We ran DFT (r2SCAN) on PtSnSe (P2₁3) (T = 300 K) and found that its median mean free path of heat carriers is 130 nm, its median vg (heat carriers) is 2.2 km/s and its thermal-conductivity-weighted median phonon lifetime is 55 ps. We ran DFT (r2SCAN) on ordered Mg₀.₅Zn₀.₅O (P3m1) and found that its highest longitudinal piezoelectric constant e is 1.51 C/m², its maximum longitudinal piezoelectric strain constant is 16.4 pC/N, its highest shear-mode piezoelectric charge coefficient is 20.2 pC/N, its absolute value of the hydrostatic piezoelectric charge coefficient is 2.3 pC/N, its piezoelectric voltage constant g33 maximized over crystal orientation is 164 mV m/N and its highest thickness coupling coefficient k_t² is 15.9 %. When La₂Rh₂Ga (Cmce) is calculated with DFT (r2SCAN), the electrical resistivity along the a axis at 300 K is 140 μΩ·cm, the b-axis resistivity at 300 K is 220 μΩ·cm and the c-axis resistivity at 300 K is 140 μΩ·cm. We ran DFT (r2SCAN) on DyPtSb (F-43m) (at 600 K) and found that its upper cut-off frequency enclosing 50% of the integrated spectral thermal conductivity κ(ω) is 52 cm⁻¹ and its upper cut-off frequency enclosing 90% of the integrated spectral thermal conductivity κ(ω) is 132 cm⁻¹.